Calculated properties

| compound | space group | theory | remark | result |
|---|---|---|---|---|
| Y3Ni2B2N3 | I4/mmm | DFT-r2SCAN | - | density of electronic states at εF 0.26 per eV per atom |
| BaGa2Si2Sr | #194 | DFT-r2SCAN | - | ε2^inter(0.5 eV) 4.5; ε2^inter(0.75 eV) 5.3; ε2^inter(1 eV) 16; ε2^inter(1.25 eV) 8.8; ε2^inter(1.5 eV) 5.2; ε2^inter(2 eV) 8.7 |
| MnRbScTe3 | #63 | r²SCAN+rVV10 | - | a-axis hole mass mh,a 0.30 m₀; c-axis hole mass mh,c 1.4 m₀; b-axis hole effective mass 3.4 m₀ |
| Lu4MnS7 | #8 | DFT-r2SCAN | - | mean atomic volume 21 Å³ per atom |
| CaLa3Se8Y3 | #166 | r²SCAN+rVV10 | - | electron occupation of the 5d subshell per lanthanum atom 2.1; electron occupation of the 4f subshell per lanthanum atom 0.2; La 4f-band center vs. EF (occupied states) -2.69 eV; electron occupation of the 4d subshell per yttrium atom 2.0; electron occupation of the 4p subshell per selenium atom 4.7; Se 4p-band center vs. EF (occupied states) -4.24 eV |
| As2Li3Tm | #164 | DFT-r2SCAN | 4f levels left out | energy above the hull (EAH) 1 meV atom⁻¹; mass per unit volume 5.54 g/cm3 |
| Ba2GeTeSe5 | Cmc21 | DFT-HSE06 | - | calculated Eg^SOC 0.00 eV |
| Ca2Ga6Ir | #12 | DFT-r2SCAN | - | total DOS at the Fermi energy calculated with SOC 0.26 per eV per atom |
| Br2Cl4Cs2Mn | #139 | r²SCAN+U+rVV10 | - | effective mass of electrons in the (001) plane 6.2 m₀; electron effective mass along c 1.6 m₀ |
| Ga2HfO8Sr3 | #164 | DFT-HSE06 | - | calculated minimum direct band gap 5.16 eV; calculated Eg^SOC 5.13 eV; calculated min. direct gap (incl. SOC) 5.14 eV |
| Ba3CeCr2O9 | #5 | DFT-HSE06 | - | calculated band gap 2.5 eV |
| InNi2Y | #51 | DFT-r2SCAN | - | stiffness matrix element C44 55.1 GPa; stiffness matrix element C55 23.0 GPa; stiffness matrix element C66 77.3 GPa |
| AlReSi | #129 | DFT-r2SCAN | - | conduction-band effective mass 0.53 m₀ |
| CaPd6Sb | #123 | DFT-r2SCAN | - | ε2^inter(3 eV) 12; ε2^inter(5 eV) 6.7 |
| In3Te8TiY3 | #166 | r²SCAN+rVV10 | - | total spin moment (SOC included) 0.34 μB per formula unit |
| Mn3Si5Y2 | #128 | DFT-r2SCAN | - | Y 4d projected DOS at the Fermi level (states/eV per Y atom) 0.40; Mn 3d projected DOS at the Fermi level (states/eV per Mn atom) 0.72; Si 3p projected DOS at the Fermi level (states/eV per Si atom) 0.15 |
| scandium iodide (ScI3) | #148 | r²SCAN shifted to the HSE06 gap + spin-orbit coupling | - | RI (long-wavelength limit) 2.24; high-frequency dielectric constant 5.03; optical constant n at 589 nm 2.42; long-wavelength Δn 0.061; Δn at 589 nm 0.094; reciprocal dispersive power 7.8 |
| AgBe4O7Sb | #186 | DFT-r2SCAN | - | energy above the hull (EAH) 0.0 meV atom⁻¹; crystal binding energy relative to isolated atoms 5.40 eV per atom; mass per unit volume 5.47 g/cm3; E_form (SOC) -2.284 eV per atom |
| Ca4Fe9O17 | P1 | r²SCAN+U | - | stiffness matrix element C11 236 GPa; stiffness matrix element C12 115 GPa; stiffness matrix element C13 92.1 GPa; stiffness matrix element C22 234 GPa; stiffness matrix element C23 93.2 GPa; stiffness matrix element C33 238 GPa |
| InMg4Sn3 | #47 | DFT-r2SCAN | - | electron occupation of the 5s subshell per indium atom 1.5; In 5s-band center vs. EF (occupied states) -5.37 eV; electron occupation of the 5p subshell per indium atom 2.7; In 5p-band center vs. EF (occupied states) -3.22 eV; electron occupation of the 5s subshell per tin atom 1.7; Sn 5s-band center vs. EF (occupied states) -7.20 eV |
| BiGdO8V2 | #119 | DFT-r2SCAN | - | mean local plus induced spin moment per Gd atom 7 μB |
| Ti3FeAs2 | P-4m2 | DFT-r2SCAN | - | mean atomic volume 15 Å³ per atom |
| Ce2O4Sr | #62 | r²SCAN+U | - | Bader partial charge averaged over Sr sites 1.58 e; Bader partial charge averaged over Ce sites 2.04 e; Bader partial charge averaged over O sites -1.42 e |
| C2Hf4SbSi | #187 | DFT-r2SCAN | - | modulus of the antimony nuclear quadrupole coupling e²Qq/h 246 MHz; maximum antimony nuclear quadrupole resonance (NQR) frequency 73.8 MHz |